Task: estimate the DFT (r2SCAN) result for K$_{2}$TiO$_{3}$ (Imm2) (remark: doubtful).
Answer: effective mass of electrons 3.08 m_e

Q: What does WC give for RbLiBr$_{2}$ (Immm)?
A: The effective mass of electrons is 0.37 m_e.